The (11-20) face of ordered ZnSe0.6Te0.4 (space group R3m) (6.2 Å film) was studied in PET-OMat-S+D3(BJ) (machine-learned potential), where its surface energy per unit area equals 0.49 J/m2.
ZrGa2Al3 (space group C2/c) was studied in DFT (LDA) (remark: doubtful: it includes the strain energy of another functional's geometry), where its formation energy equals -0.31 eV per atom.
Pb2CdS2Se (space group I4/mmm) was studied in DFT (LDA), where its Hill-averaged shear modulus GH equals 30.11 GPa, its polycrystalline Young's modulus (Hill) equals 78.38 GPa, its C11 equals 105.8 GPa, its C12 equals 60.73 GPa and its C13 equals 27.80 GPa.
A neutral Sr interstitial in Sr11Ca (space group P4/mmm) (24-atom cell) was studied in DFT (PBEsol), where its average DOS within approximately ±0.4 eV of the Fermi level equals 1.319 states/eV per atom.
Within hybrid DFT (HSE06), a (110)-oriented film of MoIr (about 10 Å thick ({100} on the underlying cubic axes), with Rh for the outermost Ir) is found to have a work function Φ of 4.34 eV.
Within DFT (PBEsol), C14 Be2Re is found to have a formation energy of -0.38 eV per atom.
Silver on the ruthenium site in Mo3Ru (space group Pm-3n) (1 in 8) was studied in rMS-RPBEl, where its average DOS within approximately ±0.4 eV of the Fermi level equals 1.038 states/eV per atom.
The (10-11) surface of AlB2-type CrB2 (space group P6/mmm) (7.7 Å film) was studied in TM, where its average DOS within approximately ±0.2 eV of the Fermi level equals 0.525 states/eV per atom, its spin polarisation in the vicinity of the Fermi level equals -18.13 % and its maximum spin magnetic moment on a single atom equals 0.469 μ_B.
A neutral indium vacancy in MnAu5In (space group P4/mmm) (28-atom cell) was studied in PBEsol+DMFT, where its largest screened d-shell local moment in the paramagnetic phase equals 3.975 μ_B and its max. d-shell μ_inst equals 4.045 μ_B.
Lead on the titanium site (site 2 of 2) in Ti3In2Se6 (space group C2/m) (1 in 9) was studied in DFT (PBEsol), where its lattice parameter a equals 6.324 angstrom, its lattice constant b equals 10.98 angstrom, its cell parameter along the c axis equals 7.753 angstrom, its average distance from the dopant site to its 6 nearest neighbors equals 2.860 angstrom and its relative change in volume per atom equals 3.329 %.
Within hybrid DFT (HSE06), the (010) surface of Ga5AlP4As2 (space group Cm) (5.8 Å film) is found to have a calculated direct band gap of 1.233 eV.
Within DFT (PBEsol), Y8Ir6CuAu (space group I4/mmm) is found to have an average DOS within approximately ±0.4 eV of the Fermi level of 0.507 states/eV per atom and an energy relative to the composition-weighted average of Y4Ir3Au and Y4Ir3Cu in their P4/mmm forms of -0.625 meV per atom.
The (100) face of BaSrSi (space group Pnma) (8.4 Å film) was studied in HISS+SOC, where its calculated band-gap energy equals 0.47 eV.
The (010) surface of InGa2Al2Sb5 (space group Cm) (4.4 Å film) was studied in DFT (r2SCAN), where its surface energy per unit area equals 0.46 J/m2.
Within r2SCAN+D3(BJ)+SOC, tin on the aluminum site in Zr3AlC2 MAX phase (1 in 6) is found to have an average DOS within approximately ±0.4 eV of the Fermi level of 0.256 states/eV per atom.
Within optB88-vdW, Pb3O4 (space group Pbam) is found to have a calculated largest Eg near the Fermi energy of 0.994 eV and a calculated energy of the lowest unoccupied state relative to the highest occupied state of 0.994 eV. Measurements on Pb3O4 (red lead, P42/mbc) find a band gap of 2.14 eV.